DFT results

Ti4Fe2PdPtSb4 (I-4); PBEsol; calculated band gap E_g 0.82 eV
Ta₃WS₆Te₂ (P1); MS-PBEl; DOS within ~0.4 eV of E_F 0.492 states/eV per atom
Ti3C2N (Immm); r²SCAN; cell length a 3.036 Å; unit-cell edge length b 4.288 Å; unit-cell parameter c 9.121 Å; ρ_calc 5.080 g/cm^3; mean NN distance 2.141 Å; minimum distance between any two atoms 2.140 Å
Fe₃CoNi₆ (P2₁/m); r²SCAN; magnetization M 1.49 μ_B/atom
zinc-blende MgSe (F4̄3m), Cr atom occupying a Mg lattice site, 12.5% Cr-doped; LDA (remark: doubtful); calculated widest gap in the density of states around E_F 0.854 eV [experiment: undoped MgSe (zinc blende, F-43m): band gap = 4.05 eV (300 K)]
Hg₂SSe(110) surface (I4̄2d), film thickness 10.6 Å; HISS; ionisation energy 6.20 eV
CaCrF5 (C2/c), Y substituting for Ca, 1 in 4; r2SCAN+rVV10 (remark: doubtful: it includes the strain energy of another functional's geometry); ΔE_sub -0.55 eV
MgPt₂ (I4₁/amd), neutral Pt vacancy (next to 6 Mg and 6 Pt), supercell size: 24 atoms; r2SCAN+SOC; DOS within ~0.4 eV of E_F 0.501 states/eV per atom